First-principles data

- bare NiSi(010), in the setting Pnma, whose b is the shortest axis, surface Si atom (bonded to 4 Ni and Si, and to Si of the adsorbate; 0.2 Å above the adsorbate-free surface's top heavy atom) beside reacted SiMe3F (split into C3H9Si (on Si) and F (on Si)), coverage 0.89 per nm²: r²SCAN+rVV10 (remark: the thin slab distorts; the surface is metastable, as it has a lower form; other products may be lower) shortest bond length Si-Ni 2.29 Å, longest bond length Si-Ni 2.47 Å, bond length Si-Si 2.48 Å, bond length Si-Si (to the adsorbate) 2.37 Å